DFT results

Cd2 Se1 Te1 (space group P3m1, No. 156), Bi substitutional on Te, 1/9 substitution | DFT-LDA | cell length a 4.358 Å | c 7.248 Å | ⟨d<sub>NN</sub>⟩ (dopant site, 4-fold coordination) 2.776 Å | lattice volume change on a per-atom basis 0.289 %